Computed values

When p-type transport in La2Ni5C3 in P4/mbm is calculated with r2SCAN with spin–orbit coupling (remark: The undoped crystal's own electrons and holes change the coefficient by 10 μV/K or more up to 10²¹ per cm³ at 300 K, up to 10²¹ at 600 K and up to 10²¹ at 900 K, and the second set's often at heavier doping and lower temperature too. Those values hang on the overlap, and on giving electrons and holes the same relaxation time. r2SCAN can close a real gap), the Seebeck coefficient at 600 K and a carrier concentration of 1e+18 cm⁻³ is 39 uV/K, the Seebeck coefficient at 600 K and a carrier concentration of 1e+19 cm⁻³ is 40 uV/K, the Seebeck coefficient at 600 K and a carrier concentration of 1e+20 cm⁻³ is 45 uV/K and the Seebeck coefficient at 600 K and a carrier concentration of 1e+21 cm⁻³ is 79 uV/K. We ran r2SCAN with spin–orbit coupling on mobile electrons in MgCdSe2 in Pmc2_1 and found that its Seebeck coefficient at 600 K and a carrier concentration of 1e+18 cm⁻³ is -362 uV/K, its Seebeck coefficient at 600 K and a carrier concentration of 1e+19 cm⁻³ is -177 uV/K and its Seebeck coefficient at 600 K and a carrier concentration of 1e+20 cm⁻³ is -55 uV/K. When mobile electrons in Hf3ZrS8 in R-3m is calculated with r2SCAN with spin–orbit coupling (remark: The undoped crystal's own electrons and holes change the coefficient by 10 μV/K or more up to 10¹⁸ per cm³ at 900 K, and the second set's often at heavier doping and lower temperature too. Those values hang on the gap, and on giving electrons and holes the same relaxation time. r2SCAN usually makes a gap too narrow. HSE06 gives these bands a gap of 1.69 eV), the Seebeck coefficient at 600 K and a carrier concentration of 1e+18 cm⁻³ is -639 uV/K, the Seebeck coefficient at 600 K and a carrier concentration of 1e+19 cm⁻³ is -441 uV/K, the Seebeck coefficient at 600 K and a carrier concentration of 1e+20 cm⁻³ is -250 uV/K and the Seebeck coefficient at 600 K and a carrier concentration of 1e+21 cm⁻³ is -93 uV/K. When p-type transport in CdZnSeS in P3m1 is calculated with HSE06 with spin–orbit coupling, the Seebeck coefficient at 600 K and a carrier concentration of 1e+18 cm⁻³ is 599 uV/K, the Seebeck coefficient at 600 K and a carrier concentration of 1e+19 cm⁻³ is 404 uV/K, the Seebeck coefficient at 600 K and a carrier concentration of 1e+20 cm⁻³ is 225 uV/K and the Seebeck coefficient at 600 K and a carrier concentration of 1e+21 cm⁻³ is 94 uV/K. When mobile electrons in MgCN2 (magnesium cyanamide) in P6_3/mmc is calculated with HSE06 with spin–orbit coupling, the Seebeck coefficient at 600 K and a carrier concentration of 1e+18 cm⁻³ is -666 uV/K, the Seebeck coefficient at 600 K and a carrier concentration of 1e+19 cm⁻³ is -468 uV/K, the Seebeck coefficient at 600 K and a carrier concentration of 1e+20 cm⁻³ is -274 uV/K and the Seebeck coefficient at 600 K and a carrier concentration of 1e+21 cm⁻³ is -112 uV/K. We ran r2SCAN with spin–orbit coupling on p-type transport in CaGaGe in P6_3/mmc (remark: The undoped crystal's own electrons and holes change the coefficient by 10 μV/K or more up to 10²¹ per cm³ at 300 K, up to 10²¹ at 600 K and up to 10²¹ at 900 K, and the second set's often at heavier doping and lower temperature too. Those values, of which some even have their sign reversed, hang on the overlap, and on giving electrons and holes the same relaxation time. r2SCAN can close a real gap. HSE06 gives these bands no gap) and found that its Seebeck coefficient at 600 K and a carrier concentration of 1e+18 cm⁻³ is -34 uV/K, its Seebeck coefficient at 600 K and a carrier concentration of 1e+19 cm⁻³ is -34 uV/K, its Seebeck coefficient at 600 K and a carrier concentration of 1e+20 cm⁻³ is -33 uV/K and its Seebeck coefficient at 600 K and a carrier concentration of 1e+21 cm⁻³ is -23 uV/K. When mobile electrons in Ba4HfTi3O12 in I4mm is calculated with r2SCAN with spin–orbit coupling, the Seebeck coefficient at 600 K and a carrier concentration of 1e+18 cm⁻³ is -632 uV/K, the Seebeck coefficient at 600 K and a carrier concentration of 1e+19 cm⁻³ is -434 uV/K, the Seebeck coefficient at 600 K and a carrier concentration of 1e+20 cm⁻³ is -246 uV/K and the Seebeck coefficient at 600 K and a carrier concentration of 1e+21 cm⁻³ is -111 uV/K. We ran r2SCAN with spin–orbit coupling on mobile electrons in Na2PtS2 in Cmc2_1 and found that its Seebeck coefficient at 600 K and a carrier concentration of 1e+18 cm⁻³ is -683 uV/K, its Seebeck coefficient at 600 K and a carrier concentration of 1e+19 cm⁻³ is -485 uV/K, its Seebeck coefficient at 600 K and a carrier concentration of 1e+20 cm⁻³ is -290 uV/K and its Seebeck coefficient at 600 K and a carrier concentration of 1e+21 cm⁻³ is -122 uV/K. We ran r2SCAN with spin–orbit coupling on p-type transport in WMoSe4 in P-3m1 (remark: The undoped crystal's own electrons and holes change the coefficient by 10 μV/K or more up to 10¹⁸ per cm³ at 900 K, and the second set's often at heavier doping and lower temperature too. Those values hang on the gap, and on giving electrons and holes the same relaxation time. r2SCAN usually makes a gap too narrow. HSE06 gives these bands a gap of 1.31 eV) and found that its Seebeck coefficient at 600 K and a carrier concentration of 1e+18 cm⁻³ is 596 uV/K, its Seebeck coefficient at 600 K and a carrier concentration of 1e+19 cm⁻³ is 399 uV/K, its Seebeck coefficient at 600 K and a carrier concentration of 1e+20 cm⁻³ is 210 uV/K and its Seebeck coefficient at 600 K and a carrier concentration of 1e+21 cm⁻³ is 68 uV/K. We ran r2SCAN with spin–orbit coupling on holes in RbBiF6 in R-3 (remark: The holes are so heavy that they may hop rather than move in bands, which the calculation assumes) and found that its Seebeck coefficient at 600 K and a carrier concentration of 1e+18 cm⁻³ is 931 uV/K, its Seebeck coefficient at 600 K and a carrier concentration of 1e+19 cm⁻³ is 732 uV/K, its Seebeck coefficient at 600 K and a carrier concentration of 1e+20 cm⁻³ is 534 uV/K and its Seebeck coefficient at 600 K and a carrier concentration of 1e+21 cm⁻³ is 336 uV/K. We ran HSE06 with spin–orbit coupling on electrons in Pt9Cu3B5 in P-62m and found that its Seebeck coefficient at 600 K and a carrier concentration of 1e+18 cm⁻³ is -19 uV/K, its Seebeck coefficient at 600 K and a carrier concentration of 1e+19 cm⁻³ is -19 uV/K, its Seebeck coefficient at 600 K and a carrier concentration of 1e+20 cm⁻³ is -19 uV/K and its Seebeck coefficient at 600 K and a carrier concentration of 1e+21 cm⁻³ is -16 uV/K. We ran HSE06 with spin–orbit coupling on holes in CuGaSeS in Cc and found that its Seebeck coefficient at 600 K and a carrier concentration of 1e+18 cm⁻³ is 616 uV/K, its Seebeck coefficient at 600 K and a carrier concentration of 1e+19 cm⁻³ is 421 uV/K, its Seebeck coefficient at 600 K and a carrier concentration of 1e+20 cm⁻³ is 244 uV/K and its Seebeck coefficient at 600 K and a carrier concentration of 1e+21 cm⁻³ is 116 uV/K. We ran r2SCAN with spin–orbit coupling on p-type transport in In4AsP3 in P-43m (remark: The undoped crystal's own electrons and holes change the coefficient by 10 μV/K or more up to 10¹⁸ per cm³ at 900 K, and the second set's often at heavier doping and lower temperature too. Those values hang on the gap, and on giving electrons and holes the same relaxation time. r2SCAN usually makes a gap too narrow. HSE06 gives these bands a gap of 1.10 eV) and found that its Seebeck coefficient at 600 K and a carrier concentration of 1e+18 cm⁻³ is 604 uV/K, its Seebeck coefficient at 600 K and a carrier concentration of 1e+19 cm⁻³ is 408 uV/K, its Seebeck coefficient at 600 K and a carrier concentration of 1e+20 cm⁻³ is 225 uV/K and its Seebeck coefficient at 600 K and a carrier concentration of 1e+21 cm⁻³ is 86 uV/K. When electrons in Sr3WO6 in Cc is calculated with HSE, the Seebeck coefficient at 600 K and a carrier concentration of 1e+18 cm⁻³ is -687 uV/K, the Seebeck coefficient at 600 K and a carrier concentration of 1e+19 cm⁻³ is -488 uV/K, the Seebeck coefficient at 600 K and a carrier concentration of 1e+20 cm⁻³ is -292 uV/K and the Seebeck coefficient at 600 K and a carrier concentration of 1e+21 cm⁻³ is -99 uV/K. When p-type transport in Y3CuGeSe7 in P6_3 is calculated with r2SCAN with spin–orbit coupling, the Seebeck coefficient at 600 K and a carrier concentration of 1e+18 cm⁻³ is 601 uV/K, the Seebeck coefficient at 600 K and a carrier concentration of 1e+19 cm⁻³ is 404 uV/K, the Seebeck coefficient at 600 K and a carrier concentration of 1e+20 cm⁻³ is 218 uV/K and the Seebeck coefficient at 600 K and a carrier concentration of 1e+21 cm⁻³ is 72 uV/K. We ran HSE06 with spin–orbit coupling on electrons in Ag2HgSiSeS3 in Cm and found that its Seebeck coefficient at 600 K and a carrier concentration of 1e+18 cm⁻³ is -381 uV/K, its Seebeck coefficient at 600 K and a carrier concentration of 1e+19 cm⁻³ is -194 uV/K and its Seebeck coefficient at 600 K and a carrier concentration of 1e+20 cm⁻³ is -67 uV/K. We ran HSE06 with spin–orbit coupling on holes in wurtzite-stannite Cu2ZnGeS4 in Pmn21 and found that its Seebeck coefficient at 600 K and a carrier concentration of 1e+18 cm⁻³ is 599 uV/K, its Seebeck coefficient at 600 K and a carrier concentration of 1e+19 cm⁻³ is 402 uV/K, its Seebeck coefficient at 600 K and a carrier concentration of 1e+20 cm⁻³ is 220 uV/K and its Seebeck coefficient at 600 K and a carrier concentration of 1e+21 cm⁻³ is 104 uV/K. When p-type transport in CsAg3S2 in C2/m is calculated with HSE06 with spin–orbit coupling, the Seebeck coefficient at 600 K and a carrier concentration of 1e+18 cm⁻³ is 663 uV/K, the Seebeck coefficient at 600 K and a carrier concentration of 1e+19 cm⁻³ is 465 uV/K, the Seebeck coefficient at 600 K and a carrier concentration of 1e+20 cm⁻³ is 269 uV/K and the Seebeck coefficient at 600 K and a carrier concentration of 1e+21 cm⁻³ is 97 uV/K. We ran HSE06 with spin–orbit coupling on p-type transport in LaMg2TaN4 in Pmn2_1 and found that its Seebeck coefficient at 600 K and a carrier concentration of 1e+18 cm⁻³ is 726 uV/K, its Seebeck coefficient at 600 K and a carrier concentration of 1e+19 cm⁻³ is 528 uV/K, its Seebeck coefficient at 600 K and a carrier concentration of 1e+20 cm⁻³ is 331 uV/K and its Seebeck coefficient at 600 K and a carrier concentration of 1e+21 cm⁻³ is 152 uV/K. When holes in Ag2CrO4 in Fd-3m is calculated with r2SCAN with spin–orbit coupling (remark: The undoped crystal's own electrons and holes change the coefficient by 10 μV/K or more up to 10¹⁸ per cm³ at 900 K, and the second set's often at heavier doping and lower temperature too. Those values hang on the gap, and on giving electrons and holes the same relaxation time. r2SCAN usually makes a gap too narrow. HSE06 gives these bands a gap of 2.42 eV), the Seebeck coefficient at 600 K and a carrier concentration of 1e+18 cm⁻³ is 750 uV/K, the Seebeck coefficient at 600 K and a carrier concentration of 1e+19 cm⁻³ is 552 uV/K, the Seebeck coefficient at 600 K and a carrier concentration of 1e+20 cm⁻³ is 358 uV/K and the Seebeck coefficient at 600 K and a carrier concentration of 1e+21 cm⁻³ is 186 uV/K. When p-type transport in Sr2MgBiSb in Cmc2_1 is calculated with r2SCAN with spin–orbit coupling (remark: The undoped crystal's own electrons and holes change the coefficient by 10 μV/K or more up to 10¹⁸ per cm³ at 900 K, and the second set's often at heavier doping and lower temperature too. Those values hang on the gap, and on giving electrons and holes the same relaxation time. r2SCAN usually makes a gap too narrow. HSE06 gives these bands a gap of 0.88 eV), the Seebeck coefficient at 600 K and a carrier concentration of 1e+18 cm⁻³ is 558 uV/K, the Seebeck coefficient at 600 K and a carrier concentration of 1e+19 cm⁻³ is 363 uV/K, the Seebeck coefficient at 600 K and a carrier concentration of 1e+20 cm⁻³ is 180 uV/K and the Seebeck coefficient at 600 K and a carrier concentration of 1e+21 cm⁻³ is 44 uV/K. We ran HSE06 with spin–orbit coupling on p-type transport in orthorhombic inverse perovskite Sr3SiO and found that its Seebeck coefficient at 600 K and a carrier concentration of 1e+18 cm⁻³ is 544 uV/K, its Seebeck coefficient at 600 K and a carrier concentration of 1e+19 cm⁻³ is 350 uV/K, its Seebeck coefficient at 600 K and a carrier concentration of 1e+20 cm⁻³ is 168 uV/K and its Seebeck coefficient at 600 K and a carrier concentration of 1e+21 cm⁻³ is 44 uV/K. When p-type transport in indium β-alumina (InAl11O17) is calculated with HSE06 with spin–orbit coupling, the Seebeck coefficient at 600 K and a carrier concentration of 1e+18 cm⁻³ is 753 uV/K, the Seebeck coefficient at 600 K and a carrier concentration of 1e+19 cm⁻³ is 554 uV/K, the Seebeck coefficient at 600 K and a carrier concentration of 1e+20 cm⁻³ is 355 uV/K and the Seebeck coefficient at 600 K and a carrier concentration of 1e+21 cm⁻³ is 152 uV/K. We ran r2SCAN with spin–orbit coupling on p-type transport in Bi2Ge3O9 in P6_3/m and found that its Seebeck coefficient at 600 K and a carrier concentration of 1e+18 cm⁻³ is 652 uV/K, its Seebeck coefficient at 600 K and a carrier concentration of 1e+19 cm⁻³ is 454 uV/K, its Seebeck coefficient at 600 K and a carrier concentration of 1e+20 cm⁻³ is 260 uV/K and its Seebeck coefficient at 600 K and a carrier concentration of 1e+21 cm⁻³ is 96 uV/K.